DFT results

With r²SCAN-L, we obtain for YAgCuSi$_2$ in I$\bar{4}$m2, #119 an atomic volume of 17.1 Å^3/atom. Calculations on Cd2Hg2SSeTe2 in Cmm2 with Stillinger-Weber (force field) (remark: without LO-TO splitting) yield a highest phonon wavenumber at q = 0 (without LO–TO splitting) of 331 cm⁻¹. Calculations on Mg3Zn2O5 in R-3m with HSE06 hybrid DFT yield a calculated band gap E$_g$ of 4.71 eV. Calculations on Ta$_2$NbNi in P4/mmm, #123 with HSE06 hybrid DFT yield an average DOS within approximately ±0.2 eV of the Fermi level of 0.679 states/eV per atom and an average Fermi velocity of 4.806 10⁵ m/s. Calculations on ordered In$_{0.25}$Al$_{0.75}$P$_{0.75}$Sb$_{0.25}$ in R3m, #160 with HSE06 hybrid DFT yield an atomic volume of 23.8 Å^3/atom. Calculations on ordered Ti$_2$Mo$_{0.5}$W$_{0.5}$C$_2$ in Pm, #6 ((001)-plane biaxial strain: -1.5%) with HSE06 hybrid DFT yield an atomic volume of 11.2 Å^3/atom. Calculations on Ca6CuAu2Bi3 in Immm with PBEsol+D3(BJ) yield a max. Γ phonon freq. (computed cell) of 217.8 cm⁻¹. With r2SCAN meta-GGA, we obtain for TaWCr2 in Fm-3m a ρ of 13.81 g cm⁻³, a nearest-neighbor distance averaged over all atoms of 2.636 Å, a lattice parameter along the a axis of 6.087 Å and a ⟨d$_{NN}$⟩ (Ta site, 8-fold coordination) of 2.636 Å.